Simulation summary

* CeNi2B2C (I4/mmm), (100) surface, 5.4 Å film: PBEsol average nearest-neighbour interatomic distance 1.830 angstrom, height difference between the highest and lowest nuclei in the film 3.734 angstrom, closest atom–atom distance 1.460 angstrom
* tetragonal YTaGa6(100) slab (I4mm, #107), 4.0 Å thick: PBE average nearest-neighbour interatomic distance 2.622 angstrom, height difference between the highest and lowest nuclei in the film 3.329 angstrom, closest atom–atom distance 2.458 angstrom
* monoclinic MoPtS3Se (Pm, #6), isolated sheet, thickness of 2 layers: rVV10 average nearest-neighbour interatomic distance 2.426 angstrom, vertical height h between the lowest and highest atoms 10.16 angstrom, mean interlayer spacing ⟨d⟩ 6.327 angstrom
* monoclinic GeSi2N4(010) slab (P2_1/m, #11), 5.9 Å thick: PBEsol average nearest-neighbour interatomic distance 1.692 angstrom, height difference between the highest and lowest nuclei in the film 4.953 angstrom, closest atom–atom distance 1.614 angstrom
* trigonal Si2CGe(11-20) slab (P3m1, #156), 5.3 Å thick: PBE average nearest-neighbour interatomic distance 1.995 angstrom, height difference between the highest and lowest nuclei in the film 4.431 angstrom, closest atom–atom distance 1.793 angstrom
* tetragonal TiVN2(110) slab (P4/mmm, #123), 4.1 Å thick: PBEsol average nearest-neighbour interatomic distance 2.019 angstrom, height difference between the highest and lowest nuclei in the film 2.221 angstrom, closest atom–atom distance 1.983 angstrom
* TiSiC2 (P3m1), (11-20) surface, 8.0 Å film: PBE average nearest-neighbour interatomic distance 1.899 angstrom, height difference between the highest and lowest nuclei in the film 6.718 angstrom, closest atom–atom distance 1.790 angstrom
* rhombohedral Sr2F3Cl(11-20) slab (R3m, #160), 8.3 Å thick: PBE average nearest-neighbour interatomic distance 2.458 angstrom, height difference between the highest and lowest nuclei in the film 6.893 angstrom, closest atom–atom distance 2.306 angstrom
* rhombohedral CuInSSe(11-20) slab (R3m, #160), 6.0 Å thick: PBE average nearest-neighbour interatomic distance 2.360 angstrom, height difference between the highest and lowest nuclei in the film 4.406 angstrom, closest atom–atom distance 2.228 angstrom
* o-HfO2(100) slab (Pca2_1, #29), 10.4 Å thick: PBEsol average nearest-neighbour interatomic distance 1.994 angstrom, height difference between the highest and lowest nuclei in the film 10.11 angstrom, closest atom–atom distance 1.952 angstrom
* tetragonal Fe2CoPd(110) slab (P4/mmm, #123), 7.8 Å thick: PBE average nearest-neighbour interatomic distance 2.460 angstrom, height difference between the highest and lowest nuclei in the film 5.904 angstrom, closest atom–atom distance 2.378 angstrom
* tetragonal CoCu2(001) slab (I4/mmm, #139), 16.5 Å thick: PBEsol average nearest-neighbour interatomic distance 2.459 angstrom, height difference between the highest and lowest nuclei in the film 14.63 angstrom, closest atom–atom distance 2.459 angstrom